Simulation summary

MnZnTi2O6 (manganese zinc titanium oxide) (space group R3), In-on-Zn substitution (InZn), 1 in 4 / optPBE-vdW (remark: doubtful: it includes the strain energy of another functional's geometry) / ΔE_sub: 1.20 eV
Na2CaZn2O4 (sodium calcium zinc oxide) (space group C2/m) / DFT-r2SCAN / lattice parameter a: 11.11 Å / lattice parameter b: 3.351 Å / c: 8.155 Å
Bi2SSe2 (space group Pnma), (001) surface, 5.8 Å film / DFT-r2SCAN / ionization energy: 5.39 eV
ZrRu2Si2 (space group I4/mmm), (100) surface, 6.1 Å film / vdW-DF2 / DOS within ~0.2 eV of EF: 0.686 states/eV per atom
ScAlN2 (scandium aluminum nitride) (space group P2/m) / mTASK / computed largest spacing between adjacent energy levels near the Fermi level: 1.783 eV / computed occupied-unoccupied gap: 1.783 eV
Ta-Ga compound Ta6Ga5 (space group P6_3/mmc), neutral interstitial Ga (Ga(i)), 44-atom cell / DFT-r2SCAN / DOS within ~0.4 eV of EF: 0.342 states/eV per atom
Mo-Ni compound MoNi5 (space group F-43m) / MS-PBEl (remark: doubtful: it includes the strain energy of another functional's geometry) / formation energy per atom: 0.04 eV atom⁻¹
Mg6VFeO8 (magnesium vanadium iron oxide) (space group P4/mmm), neutral O vacancy (Vac(O)) (next to 1 Fe, 4 Mg and 1 V), 32-atom cell / TASK / DOS within ~0.4 eV of EF: 0.209 states/eV per atom / degree of spin polarisation around EF: -22.01 % / net spin magnetization integrated over the cell: 13.57 μ_B / largest local magnetic moment (spin contribution): 3.708 μ_B